Simulation summary

## ThAu2Si2 (#139), (103) facet, outermost layer Au, subsurface Si
DFT-r2SCAN results
work function: 3.94 eV

## Zr5TaN6 (#12), (001) facet, outermost layer 3 Zr, subsurface 3 N
DFT-r2SCAN results
work function: 4.47 eV

## CsCl-type RuSi, (111) facet, outermost layer Ru, subsurface Si
DFT-r2SCAN results
work function: 4.40 eV

## A15 Cr3Ir, (100) facet, outermost layer Cr2Ir, subsurface Cr
DFT-r2SCAN results
work function: 4.57 eV

## Sr5Ge2P6 (#55), (110) facet, outermost layer Sr, subsurface P, Sr and GeP
r2SCAN+rVV10 results
work function: 2.11 eV

## Ho5Sb3 (#193), (0001) facet, outermost layer half a layer of Ho, subsurface Ho3Sb3
r2SCAN+rVV10 results
work function: 2.89 eV

## Ca2Ni3 (#64), (110) facet, outermost layer CaNi, subsurface CaNi
DFT-r2SCAN results
work function: 2.93 eV

## Hf2Zr2C3 (C2/m), (100) surface, ending in Zr over Hf
DFT-r2SCAN results
work function: 4.60 eV